intermetallic La2Zn17 (R-3m) was studied in DFT-HSE06, where its density of states within about 0.4 eV of the Fermi level equals 0.212 states/eV per atom.
intermetallic BaSrAu2Sn (Cm) was studied in N12, where its density of states within about 0.4 eV of the Fermi level equals 0.400 states/eV per atom.
Within HISS, intermetallic Fe4CoNi15 (P4/mmm) (uniaxial [110] strain of -3%) is found to have a density of states within about 0.4 eV of the Fermi level of 0.199 states/eV per atom, a spin polarisation near the Fermi level of -3.06 % and a largest spin moment on one atom of 3.583 μB.
Within DFT-r2SCAN, UVC2 (uranium vanadium carbide) (Pnma) (uniaxial ε_[001] = +2.25%, ε_⊥ = 0) is found to have a density of states within about 0.4 eV of the Fermi level of 0.956 states/eV per atom, an energy relative to the unstrained cell of 8.224 meV/atom and a uniaxial stress, positive in tension of 9.833 GPa.
In8N3As4Bi (P3m1) was studied in DFT (LDA), where its density of states within about 0.4 eV of the Fermi level equals 0.185 states/eV per atom.
Within DFT-r2SCAN, MgTi2O4 (Cmcm) is found to have a density of states within about 0.4 eV of the Fermi level of 0.426 states/eV per atom.
Within WC, intermetallic HfPdAu6 (C2/m) (C2/m-ordered, unlike-pair fraction 50%) is found to have a density of states within about 0.4 eV of the Fermi level of 0.420 states/eV per atom.
intermetallic TaRuAl (Amm2) was studied in DFT-r2SCAN, where its density of states within about 0.4 eV of the Fermi level equals 0.778 states/eV per atom.
intermetallic FeCo2Ni9 (P4/mmm) was studied in DFT-HSE06 (remark: doubtful: the cells may be in different spin or electronic states, so their differences needn't come from the stated change), where its density of states within about 0.4 eV of the Fermi level equals 0.278 states/eV per atom, its spin polarisation near the Fermi level equals -20.36 % and its largest spin moment on one atom equals 3.449 μB.
Within DFT-r2SCAN, Cr2TaNbC4 (Cmmm) is found to have a density of states within about 0.4 eV of the Fermi level of 0.294 states/eV per atom, a spin polarisation near the Fermi level of 35.90 %, a largest spin moment on one atom of 2.404 μB and an energy relative to the P2/m order of 10.76 meV/atom.
Sn7Ge4Pb (P3m1) was studied in optB88-vdW, where its density of states within about 0.4 eV of the Fermi level equals 0.125 states/eV per atom.
intermetallic Fe5GaAl2 (P4_2/mmc) was studied in TM, where its density of states within about 0.4 eV of the Fermi level equals 0.947 states/eV per atom, its spin polarisation near the Fermi level equals -32.39 % and its largest spin moment on one atom equals 2.169 μB.